Simulation summary

Calculations on gallium on the aluminum site in AlPt2Cr in P4/mmm (25% Ga) with PBEsol+DMFT yield a highest long-lived on-site d-electron moment in the paramagnetic (PM) phase of 3.889 Bohr magnetons and an instantaneous d-shell moment (maximum over sites) of 4.044 Bohr magnetons. With SevenNet-l3i5 (machine-learned potential), we obtain for the Ni4Pd2Co (11-20) surface in R3m (6.4 Å film) a surface formation energy of 1.87 J/m². Calculations on Ge substituting for Sn in SrMg2SnSi in I4mm (1 in 5) with DFT (PBEsol) yield a near-Fermi-level density of states (DOS, window half-width ≈ 0.4 eV) of 0.367 states/eV per atom. With PET-MAD-S 1.6 (machine-learned potential), we obtain for arsenic on the tin site in SnV3 in P4/mmm (1 in 8) an energy of substitution of -1.03 eV.